formula & space group & case & functional & remark & result \\
\hline
TiN(111) surface with every next-layer N site taken by O and H bound to one O in three & - & reaction O-H* + Si2Cl6 → O-Si(SiCl3)Cl2* + HCl (first ligand exchange; SiCl3 = trichlorosilyl), 0.93 nm² cell & transition-state theory on r²SCAN+rVV10 & this method missed its lab check on barriers & common logarithm of the rate constant in s⁻¹ for the adsorbed reactant to cross the barrier at 300 °C 2.9; common logarithm of the rate constant in s⁻¹ for the adsorbed reactant to cross the barrier at 400 °C 4.2 \\
1.4×10²¹ cm⁻³ C-doped InAlP2 (P-4m2 host, In-site dopant fraction 12.5%) & - & ordered alloy, periodic array of neutral dopants, at the undoped r2SCAN lattice, site symmetry m, no spin-orbit coupling & r2SCAN & not checked against measurements; another form is close in energy, and other methods may prefer it & carbon character of the conduction band edge 2.0 %; CBM spin splitting (minority − majority) 0.012 eV \\
cobalt (Co) & Fm-3m, cubic & freestanding [111]-oriented nanowire, 0.83 nm in diameter,, 31 atoms per repeat, 300 K, current along the wire & r²SCAN on rescaled PBEsol geometries & not checked against measurements; a lower magnetic state may have been missed & ballistic quantum conductance at ΔEF = -0.2 eV 4.02 G₀; ballistic quantum conductance at ΔEF = -0.1 eV 3.22 G₀; ballistic quantum conductance at ΔEF = +0.1 eV 4.96 G₀; ballistic quantum conductance at ΔEF = +0.2 eV 4.94 G₀ \\
uncoated GaN(10-10) substrate & - & ordered monolayer of the thiol C11H22S (R-SH → RS* + H*, R = undec-10-enyl, H* on a surface anion), 4.06 molecules per nm², 2 per cell & r²SCAN+rVV10 on rev-vdW-DF2 geometries & not checked against measurements & average reaction energy per adsorbate (uncoated surface and gas as reference, negative = favourable) -3.73 eV \\
isolated Re atom adsorbed on the basal plane of single-layer 1T-PtSe2 & - & unreacted with the surface & PBEsol & the same calculation in r2SCAN+rVV10 missed its lab check; rests on an intact structure that is metastable against reacting with the surface & E_bind vs. free atom (> 0 if bound) 3.01 eV \\
R3m InGaZnO4 with Ge substituted for 4% of the In atoms (4.9×10²⁰ cm⁻³) & - & crystal with Ga and Zn in separate layers, periodic array of neutral dopants, at the undoped r2SCAN lattice, no spin-orbit coupling & r2SCAN & not checked against measurements & doping-induced valence band edge shift (aligned at the host cores) 0.000 eV; unfolded weight at the valence band edge Ev 99 %; percentage contribution of germanium to the valence band maximum (VBM) 0.0 %; dopant-induced CB edge shift (host-core reference) -0.067 eV; fraction of spectral weight preserved at the conduction band edge 98 %; germanium character of the conduction band edge 1.5 % \\
amorphous phase of MgSiO3 & - & reaction Si-O + H2 → Si-H + H-O of one molecule with one Si-O bond, at one 1.68 Å bond picked as typical, with the attacked Si bonded to 4 O, and the leaving O to 2 Si and 1 Mg at angles of 90° and 154° to the bond, at the transition state & r²SCAN+rVV10 & a learned potential made the glass & net charge on the attacked Si by Bader partitioning 3.18 e; net Bader charge on the departing O -1.55 e; AIM charge on the attacking hydrogen atom from the reactant molecule -0.32 e; Bader charge q(H) of the transferred atom 0.25 e \\
shorted capacitor of tetragonal (P4mm) PbTiO3 (001) between Ru(0001) electrodes & - & 11 cation planes thick, ending in TiO2, hcp Ru strained to fit the film, abrupt single-domain model, at the interface that the polarization points toward & r²SCAN+rVV10 & not checked against measurements & interfacial separation (outermost film cations to first electrode plane) 2.20 Å; corrugation of the electrode plane nearest the film 0.28 Å; total Bader charge in the interface-side half of the electrode slab -0.38 e/nm²; mean O Bader charge (outermost O sites of the film) -1.22 e; max. height of film O above the film's terminating cation layer -0.07 Å \\
HCOO_ad on the rhodium (211) facet already bearing Cp ligands at a surface density of 1.7 nm⁻² & - & 1.78 nm² cell & rev-vdW-DF2 & this method missed its lab check on clean surfaces; the search may have missed a lower arrangement of the layer & energy of formation from H2O(g), CH4(g) and H2(g) 0.64 eV \\
hydroxylated monoclinic ZrO2(001), with 7.5 bridging OH per nm² & - & band of the bend of OH bonded to two Zr (the 2nd highest in wavenumber of 4 such; one mode per cell) at the reacting site before the step O-H* + SiMe3(NMe2) → O-SiMe3* + HNMe2, 1.1 nm² cell & PBEsol & such values missed their lab check in r2SCAN+rVV10 & harmonic normal-mode frequency 650 cm^-1 \\
surface reaction SiH2I2_ad → SiH2I_ad + I_ad on Si-terminated WSi2(112) (tetragonal phase) in the presence of 12.9 coadsorbed O per nm² & - & 1.24 nm² cell & RPBE//rev-vdW-DF2 & not checked against measurements; the surface itself rearranges; it may split as it lands; may include a further rebuilding of the surface & reaction energy for separately adsorbed reactants and products 0.19 eV \\
amorphous SiO2 with 4.1 Si-CH3 per nm² & - & one impact of a neutral 25 eV Xe atom, incident along the normal, aimed at a point 0.1 Å from the highest Si atom, on a line that passes 1.28 Å from H 1.7 Å above the top and 1.40 Å from C 0.8 Å above the top, slab at 0 K & r²SCAN molecular dynamics & the total energy wasn't well conserved; one trajectory, not a mean; a learned potential made the glass & residual kinetic energy of the retained atoms when the run ends at 533 fs 4.79 eV; final potential energy gain after 533 fs 5.43 eV; cumulative energy removed by heat-bath damping at the end of the run (t = 533 fs) 14.73 eV \\
amorphous In-Ga-Zn-O (In:Ga:Zn = 1:1:4) & - & O atom (neighbours Ga at 1.85 Å (which has 4 O), Ga at 1.86 Å (3 O), Zn at 1.99 Å (5 O); 2.97 Å from the defect) at an O vacancy holding one H (charge 0; as H on metal; the missing O was bonded to 1 Ga and 2 Zn; nearest metals Zn at 1.7 Å, Ga at 1.8 Å, Zn at 2.1 Å, Zn at 3.1 Å and Zn at 3.2 Å) & r2SCAN & a learned potential made the glass; it may ionize in a larger cell; this form is never the stable one in HSE06 & s-projected atomic spin population (PAW sphere) 0.006 electrons; l = 1 projected spin population in the atom's PAW augmentation sphere 0.038 electrons \\
single Pt adatom at a close-packed step on the Ir(100) surface & - & - & transition-state theory on r²SCAN+rVV10 & this method missed its lab check on barriers & step-down hop rate per path at 25 °C 1e-09 s⁻¹; step-down hop rate per path at 100 °C 2e-05 s⁻¹; step-down hop rate per path at 250 °C 1.6 s⁻¹; step-down hop rate per path at 400 °C 800 s⁻¹ \\
amorphous In-Ga-Zn-O (In:Ga:Zn = 1:4:1) & - & O atom (bonded to 1 In and 2 Ga at 1.81 to 2.12 Å), defect-free, quenched sample 8 & HSE06 on r²SCAN geometries & such values missed their lab check; a learned potential made the glass & ¹⁷O QCC (C_Q) 5.49 MHz \\
the transition state of the gas-phase ligand exchange Mo((CH3)3CN)2(N(CH3)2)2 + SiH(CH3)3 → MoH((CH3)3CN)2(N(CH3)2) + Si(CH3)3(N(CH3)2) & - & singlet path & ωB97X-D3(BJ) & - & length of the breaking Mo–N bond 2.12 Å; breaking-bond Mo-N MBO 0.60; length of the breaking Si–H bond 1.55 Å; breaking-bond Si-H MBO 0.63; length of the forming Mo–H bond 1.97 Å; Mayer bond order between the bond-forming Mo and H atoms 0.27 \\
indium antimonide-I & - & Bi_{In} defect & HSE06 & a further charge may be stable; a lower state may be missing; this method missed its lab check & q_max (stable charge states) 1 e \\
Br:CdSe in the wurtzite (P6₃mc) structure at [Br] = 4.9×10²⁰ cm⁻³, i.e. 2.78% of the Se sites & - & periodic array of neutral dopants, at the undoped r2SCAN+rVV10 lattice, no spin-orbit coupling & r2SCAN & the same calculation in HSE06 missed its lab check & calculated doping-induced band gap change between the host-like band edges -0.018 eV \\
TiCpCl3 adsorbed on Al-terminated γ-TiAl(110) precovered with 3.7 CH3CH(CH2)CH3 per nm² & - & 1.37 nm² cell & rev-vdW-DF2 & the surface itself rearranges; may include a further rebuilding of the surface & Bader charge on the adsorbate (net) -0.10 e; ΔΦ (after minus before adsorption) -0.24 eV; top harmonic vibrational frequency of the adsorbed species 3167 cm^-1 \\
Ru(0001), with a quarter layer of O in hcp hollows (2×2) & - & band of the antisymmetric Ru-O stretch of O bonded to four Ru (the lower in wavenumber of 2 such; one mode per cell) at the reacting site after the step RuCp2 → Ru(C5H5)* + C5H5*, 1.0 nm² cell & r²SCAN+rVV10 & not checked against measurements; the product may have lower forms & out-of-plane IR intensity per cell 0.0 km/mol \\
zinc-blende cadmium sulfide & - & Re_{Cd} defect & HSE06 & - & E_ZPL (electron capture, initial charge +2) 1.09 eV; Franck–Condon shift for electron capture at charge +2 0.32 eV; average vibrational quantum for electron capture by a centre of charge +2 30 meV; lower-bound estimate of the Huang–Rhys parameter S for electron trapping in charge state +2 10.6; classical barrier for electron capture by multiphonon emission at a center of charge +2 0.47 eV; photoluminescence peak energy for radiative recombination of a conduction-band electron with the defect in charge state +2 0.77 eV \\
rhombohedral YOF & R-3m & Fe on Y's site & HSE06 & - & nearest-neighbour Fe–O distance, charge state 0 1.92 Å; off-center displacement of Fe (charge state 0) 0.53 Å; nearest-neighbour Fe–O distance, charge state -1 2.00 Å; off-center displacement of Fe (charge state -1) 0.40 Å; nearest-neighbour Fe–O distance, charge state -2 1.91 Å; off-center displacement of Fe (charge state -2) 0.94 Å \\
reaction AlH2(EtCp)* → AlH(EtCp)* + H* on Al-terminated NiAl(100) & - & - & harmonic transition-state theory on optB88-vdW//rev-vdW-DF2 & the same calculation in rev-vdW-DF2 missed its lab check on barriers & log10 of the reactive sticking probability at 300 °C 0.0 \\
subsurface P interstitial in Pt(111) & - & 2.1 P atoms/nm², most stable site 2.15 to 4.3 Å deep & rev-vdW-DF2 & a whole plane shifted sideways, so it may depend on the slab's size & lowest of the three P normal-mode frequencies in a rigid host 263 cm^-1; P vibrational frequency (second highest of three modes, frozen lattice) 309 cm^-1; P vibrational frequency (highest of three modes, frozen lattice) 467 cm^-1 \\